* Bi4 Sb2 Se1 Te8 [No. 8], two-dimensional (2D) nanosheet, layer number N = 1: r2SCAN+D3(BJ) mean distance to the nearest neighbour 3.005 Å, height between the outermost atoms 7.634 Å, lattice constant a 4.308 Å, lattice constant b 22.40 Å
* (100) Ni1 Rb2 Sb2 surface [No. 63], 11.0 Å thick layer: DFT (r2SCAN) mean distance to the nearest neighbour 2.890 Å, distance between the film's outermost nuclei 10.07 Å, shortest distance between two atoms 2.522 Å
* (010) C1 F1 Sr1 surface [No. 12], 6.1 Å thick layer: hybrid DFT (HSE06) mean distance to the nearest neighbour 2.018 Å, distance between the film's outermost nuclei 4.111 Å, shortest distance between two atoms 1.242 Å
* (110) Co1 Mn1 Ru1 Sn1 surface [No. 216], 4.3 Å thick layer: DFT-PBEsol mean distance to the nearest neighbour 2.461 Å, distance between the film's outermost nuclei 2.822 Å, shortest distance between two atoms 2.385 Å
* Ga1 In1 La1 Y1, slab cut parallel to the (110) plane, thickness ≈ 8 Å, Sn substituted for the outermost In: DFT-PBEsol mean distance to the nearest neighbour 3.136 Å, height between the outermost atoms 5.910 Å, distance from a replaced site to the nearest atom of the rest of the film 3.141 Å
* (10-10) Ni1 Sc1 Ti1 surface [No. 189], 9.1 Å thick layer: DFT-PBEsol mean distance to the nearest neighbour 2.418 Å, distance between the film's outermost nuclei 7.813 Å, shortest distance between two atoms 2.236 Å
* (110) Hf2 Mg1 Zr1 surface [No. 99], 8.8 Å thick layer: DFT (r2SCAN) mean distance to the nearest neighbour 3.008 Å, distance between the film's outermost nuclei 6.605 Å, shortest distance between two atoms 2.961 Å
* (110) Co1 Pd2 Ti3 surface [No. 123], 7.9 Å thick layer: DFT-PBEsol mean distance to the nearest neighbour 2.575 Å, distance between the film's outermost nuclei 6.197 Å, shortest distance between two atoms 2.394 Å